{"compound": "Ni", "space_group": "Fm-3m", "method": "PBEsol+SOC", "density of states within about 0.4 eV of the Fermi level [states/eV per atom]": 1.517, "largest spin moment on one atom [μB]": 0.613, "largest orbital moment on one atom, in size [μB]": 0.043, "experimental value": "ordered moment 0.6 μB (fcc, for Ni, 0 K, neutron diffraction)"}
{"compound": "trigonal W2V2S7Se", "space_group": "P3m1", "system": "neutral vanadium-on-W antisite defect (site 2 of 2), 36-atom simulation cell", "method": "r²SCAN+D3(BJ)", "density of states within about 0.4 eV of the Fermi level [states/eV per atom]": 0.215, "spin polarisation near the Fermi level [%]": -23.55, "net spin moment of the cell [μB]": 5.691, "largest spin moment on one atom [μB]": 0.950}
{"compound": "orthorhombic TiIrO4", "space_group": "Pmn21", "system": "Ti_Ir^× defect, 48-atom simulation cell", "method": "DFT (PBEsol)", "density of states within about 0.4 eV of the Fermi level [states/eV per atom]": 0.276}
{"compound": "tetragonal ZrTi6N7", "space_group": "I4/mmm", "system": "C_N defect (site 1 of 4), dopant: C, 14.3%", "method": "DFT (PBEsol)", "density of states within about 0.4 eV of the Fermi level [states/eV per atom]": 0.374}